First-principles data

At the r²SCAN level, the (100) surface of Sc3FeC4 in Immm (5.0 Å film) shows a surface energy σ of 2.27 J m⁻².
At the AM05 level, the (11-20) surface of La2Pt3PdSn2 in P3m1 (9.2 Å film) (remark: doubtful: it includes the strain energy of another functional's geometry) shows a surface energy σ of 1.22 J m⁻².
At the r²SCAN level, the (001) MgNb₂S₄ surface in Pnnm (d_slab = 5.0 Å) shows a surface energy σ of 1.37 J m⁻².
At the PET-OMat-S (machine-learned potential) level, the (0001) AgNi₂Sn₄ surface in R3̄m (d_slab = 8.8 Å) shows a surface energy σ of 0.76 J m⁻².
At the HSE level, the (001) surface of Pt2Cu5 in C2/c (13.6 Å film) (remark: doubtful: it includes the strain energy of another functional's geometry) shows a surface energy σ of 1.81 J m⁻².
At the PET-OMat-S (machine-learned potential) level, the (110) CrPt₅ surface in P4/mmm (d_slab = 5.7 Å) shows a surface energy σ of 2.06 J m⁻².
According to GGA-PBEsol, the (112̄0) CsS₂Sc surface in R3m (d_slab = 9.6 Å) has a surface energy σ of 0.45 J m⁻².
At the HSE12s level, the (100) PtRh₂ surface in Pnma (d_slab = 5.4 Å) (remark: doubtful: it includes the strain energy of another functional's geometry) shows a surface energy σ of 2.58 J m⁻².
According to r²SCAN, the (100) face of Cu₂GeSe₃ (copper germanium selenide) in Cmc2₁ (d_slab = 11.7 Å) has a surface energy σ of 0.25 J m⁻².
According to EAM (force field), the (112̄0) AlCu₇ surface in R3̄m (d_slab = 3.9 Å) has a surface energy σ of 1.71 J m⁻².
At the HSE level, the (001) AgMg₂Sr surface in Cmcm (d_slab = 8.4 Å) (remark: doubtful: it includes the strain energy of another functional's geometry) shows a surface energy σ of 0.75 J m⁻².
At the r2SCAN+SOC level, the (110) GeHfRu₂ surface in Fm3̄m (d_slab = 8.8 Å) (remark: doubtful: it includes the strain energy of another functional's geometry) shows a surface energy σ of 2.23 J m⁻².
According to HSE, the (100) PSc₅Se₄ surface in I4/m (d_slab = 4.3 Å) (remark: doubtful: it includes the strain energy of another functional's geometry) has a surface energy σ of 0.87 J m⁻².
According to PET-OMat-S (machine-learned potential), the (110) alpha-thorium tetrachloride surface (d_slab = 9.1 Å) has a surface energy σ of 0.11 J m⁻².
According to optB88-vdW, the (110) Hf₃Pd₂Zr surface in P4mm (d_slab = 6.9 Å) (remark: doubtful: it includes the strain energy of another functional's geometry) has a surface energy σ of 2.13 J m⁻².
According to HSE12s+SOC, the (100) H₂PdZr₂ surface in I4/mmm (d_slab = 4.7 Å) (remark: doubtful: it includes the strain energy of another functional's geometry) has a surface energy σ of 1.76 J m⁻².